zinc-blende carborundum, Au dopant on a Si site, 3C polytype, charge +1, spin 1, about C1 symmetry, nucleus: C with 4 Si at 1.88 to 1.89 Å, 5.48 Å from the atom with the most spin, mean of 2 alike | HSE06 hybrid DFT (remark: the ground state is unsure) | carbon-13 contact hyperfine coupling: 7.39 MHz | ¹³C anisotropic hyperfine parameter b (A∥ = a + 2b): 2.14 MHz | net spin within the atom's Voronoi cell: 0.038 electrons | integrated s spin density inside the atomic PAW sphere: 0.003 electrons | site-projected net spin of p character (PAW sphere): 0.022 electrons
cubic diamond (carbon), Zn on a lattice site, charge 0, spin 1, about C2v symmetry, nucleus: C with 3 C at 1.48 to 1.51 Å and 1 Zn at 1.78 Å, 2.94 Å from the atom with the most spin, mean of 2 alike | PBEsol on HSE06 geometries | carbon-13 contact hyperfine coupling: 4.06 MHz | ¹³C anisotropic hyperfine parameter b (A∥ = a + 2b): 7.26 MHz | net spin within the atom's Voronoi cell: 0.124 electrons